formula & symmetry & system & theory & donor ionisation energy E$_{C}$ − E$_{D}$ calculated with HSE06 [eV] & depth of the deepest CTL from the closest band edge (HSE06 hybrid functional) [eV] \\
\hline
LiMgN & F-43m & Al on Mg's site & a hydrogen-like model (on r2SCAN's band mass) & 0.06 & 0.06 \\